Simulation summary

Crystal & Space group & Method & Remark & m$_{e}$* [m0] \\
\hline
aluminum orthoniobate & I4$_{1}$md & AM05 & - & 1.51 \\
B2 Mg1 N4 Na2 Zn1 & C222 & WC & - & 0.43 \\
Bi2 Br1 O4 Sc1 & P4/mmm & WC & - & 0.24 \\
Li2GaBSe4 & I-4 & SCAN+rVV10 & - & 0.44 \\
lithium lanthanum telluride (LiLaTe$_{2}$) & P$\bar{3}$m1 & AM05 & - & 0.47 \\
Al1 Ca1 O1 P1 & P6$_{3}$mc & mBJ & - & 0.40 \\
calcium thioaluminate & R$\bar{3}$m & vdW-DF3-opt2 & - & 0.27 \\
O3 Sb1 Y1 & R3m & PBEsol & - & 0.68 \\
RbTaOBr4 & C2 & PBEsol & doubtful & 1.16 \\
Ba2ZnNAs & P21/m & PBEsol+D3(BJ) & doubtful & 0.69 \\
Ba4SbI2Cl3 & Cm & r2SCAN+D3(BJ) & - & 0.49 \\
gallium tin sulfide (Ga$_{2}$SnS) & I$\bar{4}$2d & TM & - & 0.05 \\
RbZnGaBr6 & P312 & PBEsol & - & 0.56 \\
Ag1 As1 Li2 S4 & I$\bar{4}$2m & MS2 & - & 0.60 \\
Br6 Cd1 Ge1 Li2 & R3 & optB88-vdW & doubtful & 1.14 \\
barium cadmium oxide (Ba$_{2}$CdO$_{3}$) & C2/c & TASK & - & 0.54 \\
Ag1 Na1 Rb2 Te4 Ti1 & C222 & HLE17 & - & 1.92 \\
CaTa2O6 & P-31m & PBEsol & - & 1.32 \\
copper bismuth manganese oxide (CuBi$_{2}$MnO$_{6}$) & C2/m & r²SCAN & not the ground state & 1.24 \\
calcium scandium lithium sulfide (CaScLiS$_{3}$) & C2/m & WC & - & 0.47 \\
Al1 Cu1 In1 Li1 S3 Te1 & P1 & vdW-DF2 & - & 0.21 \\
calcium zinc selenide (Ca$_{2}$Zn$_{3}$Se$_{5}$) & R3m & LMBJ & - & 0.28 \\
Cd3 Mg2 S1 Se4 & R3m & r²SCAN & - & 0.17 \\
barium radium lead fluoride (BaRa$_{2}$PbF$_{8}$) & P4/mmm & PBEsol & - & 1.04 \\